First-principles data

With strained cells' levels (r2SCAN, without spin-orbit coupling), we obtain for 15R-zinc sulphide a deformation potential constant for holes of 2.2 eV.
Calculations on In2Te2Se [Cc] with strained cells' levels (r2SCAN, without spin-orbit coupling) yield a deformation potential constant for holes of 2.0 eV.
Calculations on Cd4TeS3 [Pmn21, orthorhombic] with strained cells' levels (r2SCAN, without spin-orbit coupling) yield a deformation potential constant for holes of 1.6 eV.
With strained cells' levels (r2SCAN, without spin-orbit coupling), we obtain for AgCuInGaTe4 [I-4] a deformation potential constant for holes of 2.4 eV.
Calculations on Sn4TeS3 [Pm, monoclinic] with strained cells' levels (r2SCAN, without spin-orbit coupling) yield a deformation potential constant for holes of 3.7 eV.
Calculations on β-NaFeO2-type magnesium silicon nitride (temperature: 900, bands: hse06, carriers: holes, doping: 19) with strained cells' levels (r2SCAN, without spin-orbit coupling) yield a deformation potential constant for holes of 3.5 eV.
With strained cells' levels (r2SCAN, without spin-orbit coupling), we obtain for the calcium cadmium oxide CaCd2O3 [Immm, orthorhombic] a deformation potential constant for holes of 1.2 eV.
Calculations on skippenite (Bi2TeSe2) [R-3m, rhombohedral] with strained cells' levels (r2SCAN, without spin-orbit coupling) yield a deformation potential constant for holes of 3.8 eV.
Calculations on chalcopyrite lithium indium telluride [I-42d, tetragonal] with strained cells' levels (r2SCAN, without spin-orbit coupling) yield a deformation potential constant for holes of 1.1 eV.
Calculations on ScSbS3 [Pnma, orthorhombic] (temperature: 900, bands: hse06, carriers: holes, doping: 19) with strained cells' levels (r2SCAN, without spin-orbit coupling) yield a deformation potential constant for holes of 1.5 eV.
Calculations on Bi2Se2S [Pnma, orthorhombic] with strained cells' levels (r2SCAN, without spin-orbit coupling) yield a deformation potential constant for holes of 1.7 eV.
Calculations on BaZnO2 [P3121] with strained cells' levels (r2SCAN, without spin-orbit coupling) yield a deformation potential constant for holes of 0.8 eV.
With strained cells' levels (r2SCAN, without spin-orbit coupling), we obtain for the magnesium cadmium zinc telluride MgCdZn2Te4 [I-4, tetragonal] (temperature: 900, bands: hse06, carriers: holes, doping: 19) a deformation potential constant for holes of 1.2 eV.
With strained cells' levels (r2SCAN, without spin-orbit coupling), we obtain for Mg3HgTe4 [P-43m] a deformation potential constant for holes of 1.2 eV.
With strained cells' levels (r2SCAN, without spin-orbit coupling), we obtain for BaPb3Te4 [R-3m] (temperature: 600, bands: hse06, carriers: holes, doping: 19) a deformation potential constant for holes of 2.0 eV.
With strained cells' levels (r2SCAN, without spin-orbit coupling), we obtain for the magnesium zinc sulfide MgZnS2 [I-42d, tetragonal] (temperature: 600, bands: hse06, carriers: holes, doping: 19) a deformation potential constant for holes of 1.0 eV.
With strained cells' levels (r2SCAN, without spin-orbit coupling), we obtain for Zn2SiS4 [I-4, tetragonal] (temperature: 600, bands: hse06, carriers: holes, doping: 19) a deformation potential constant for holes of 1.6 eV.
With strained cells' levels (r2SCAN, without spin-orbit coupling), we obtain for Ag2ZnSiTe4 [I-4, tetragonal] (temperature: 600, bands: hse06, carriers: holes, doping: 19) a deformation potential constant for holes of 2.6 eV.
Calculations on β-NaFeO2-type zinc germanium nitride with strained cells' levels (r2SCAN, without spin-orbit coupling) yield a deformation potential constant for holes of 1.8 eV.
Calculations on AgInTe2 [I-42d] with strained cells' levels (r2SCAN, without spin-orbit coupling) yield a deformation potential constant for holes of 2.8 eV.
Calculations on the strontium gallium nitride Sr3GaN3 [P63/m, hexagonal] (temperature: 900, bands: hse06, carriers: holes, doping: 19) with strained cells' levels (r2SCAN, without spin-orbit coupling) yield a deformation potential constant for holes of 1.7 eV.
Calculations on the rubidium lanthanum sulfide RbLaS4 [P4/nbm, tetragonal] (temperature: 900, bands: hse06, carriers: holes, doping: 19) with strained cells' levels (r2SCAN, without spin-orbit coupling) yield a deformation potential constant for holes of 2.1 eV.
Calculations on HfGeTe4 [Cmc21, orthorhombic] with strained cells' levels (r2SCAN, without spin-orbit coupling) yield a deformation potential constant for holes of 2.0 eV.
Calculations on BaGe2 [Pnma] (temperature: 600, bands: hse06, carriers: holes, doping: 19) with strained cells' levels (r2SCAN, without spin-orbit coupling) yield a deformation potential constant for holes of 1.1 eV.
With strained cells' levels (r2SCAN, without spin-orbit coupling), we obtain for the rhodium tin sulfide Rh2Sn3S3 [R-3, rhombohedral] a deformation potential constant for holes of 2.9 eV.
With strained cells' levels (r2SCAN, without spin-orbit coupling), we obtain for the gallium aluminum nitride Ga2AlN3 [Imm2, orthorhombic] a deformation potential constant for holes of 2.8 eV.
With strained cells' levels (r2SCAN, without spin-orbit coupling), we obtain for Sr2SeS [R-3m, rhombohedral] a deformation potential constant for holes of 2.4 eV.
Calculations on wurtzite lanthanum nitride with strained cells' levels (r2SCAN, without spin-orbit coupling) yield a deformation potential constant for holes of 0.6 eV.
Calculations on the strontium gallium selenide SrGa4Se7 [Pc, monoclinic] (temperature: 900, bands: hse06, carriers: holes, doping: 19) with strained cells' levels (r2SCAN, without spin-orbit coupling) yield a deformation potential constant for holes of 1.2 eV.
Calculations on the sodium copper selenide NaCuSe2 [Pnnm, orthorhombic] (temperature: 600, bands: hse06, carriers: holes, doping: 19) with strained cells' levels (r2SCAN, without spin-orbit coupling) yield a deformation potential constant for holes of 2.5 eV.
Calculations on MgCdSi2P4 [I-4, tetragonal] with strained cells' levels (r2SCAN, without spin-orbit coupling) yield a deformation potential constant for holes of 1.6 eV.
Calculations on the strontium palladium oxide Sr4PdO6 [R-3c, rhombohedral] with strained cells' levels (r2SCAN, without spin-orbit coupling) yield a deformation potential constant for holes of 1.1 eV.